1. wurtzite gallium mononitride (P63mc, no. 186), potassium at the gallium position (K(Ga)), charge +1, spin 3/2, about Cs symmetry, nucleus: K with 5 N at 2.36 to 3.20 Å, part of the defect, 2.36 Å from the atom with the most spin: DD-PBE0 on HSE06 geometries (remark: a state with opposed spins is lower; the ground state is unsure) quadrupole coupling eQVzz/h of ³⁹K -3.24 MHz, net spin on the atom (in its Voronoi cell) 0.114 electrons